Simulation summary

compound	space group	system	theory	remark	result	measured
Mg3Zn3Se4Te2	P3m1	-	HSE	-	calculated direct band gap 1.682 eV; directional harmonic mean hole mass ⟨1/mh*⟩⁻¹ 0.453 m_e	-
Al2 In3 N2 P3	R3m	biaxial ε∥ = -3%, (0001) plane	TPSSh	-	calculated direct band gap 0.358 eV	-
C18H16N2S4	P-1	-	rVV10	-	calculated direct band gap 0.629 eV	-
Ag1 K2 S6 Yb3	C2/m	-	TPSS	4f levels left out	calculated direct band gap 2.394 eV	-
B4P3As	P3m1	-	r²SCANh	-	calculated direct band gap 3.268 eV	-
F4 Tl2 Zn1	I4/mmm	biaxial ε∥ = -2%, (001) plane	HSEsol	-	calculated direct band gap 4.666 eV; median of the energy distribution of optical transitions 8.634 eV	-
As1 Rh1 Th1	F-43m	-	HSE	-	calculated direct band gap 1.417 eV; directional harmonic mean hole mass ⟨1/mh*⟩⁻¹ 0.227 m_e	-
As3 Cs1 O6 Zn1	R3	-	GGA-PBEsol	-	calculated direct band gap 2.958 eV	-
Cd1 Cl12 Cs4 Sc2	R-3m	shear strain of +3.38% between the [11-20] and [1-100] directions	DD-r²SCANH	-	calculated direct band gap 6.685 eV	-
Ba4 Ge4 Mg1 Sr3	Pm	biaxial ε∥ = +2.25%, (001) plane	HSE	-	calculated direct band gap 0.585 eV; E(ε) − E(0) 5.136 meV per atom; average in-plane normal stress (+ tensile, − compressive) 0.976 GPa	-
Al4 As8 Ga3 In1	C2	-	r²SCAN	-	calculated direct band gap 1.262 eV	-
semseyite (Pb9Sb8S21)	-	shear strain of +1.12% between the [100] and [010] directions	DFT-LDA	-	calculated direct band gap 1.534 eV	unstrained Pb9Sb8S21 (semseyite, C2/c): band gap 1.5 eV